DFT results

Q: What does HSE06 ΔSCF on r2SCAN geometries give for Pb on Hf's site in monoclinic HfO2 in P21/c (charge 0, atom: Hf with 7 O at 2.04 to 2.25 Å, 3.5 Å from the defect) (remark: such values missed their lab check, which had only other elements; the frozen core may make Hf's shifts 10 to 20% too large)?
A: The Hf 4f binding energy shift with respect to the pristine bulk is -0.08 eV.

Q: What does r2SCAN+rVV10 give for wurtzite-structure AlN with 25% of its cation sites occupied by Nd (stress-free, one quasi-random Al36Nd12N48 cell) (remark: not checked against measurements)?
A: The a-axis lattice constant is 3.300 Å and the lattice constant c is 5.236 Å.